Computed values

Compound, Space group, Method, Density of states within about 0.2 eV of the Fermi energy [states/eV per atom]
Al-Cu compound AlCu, "R-3m, #166", PBE, 0.331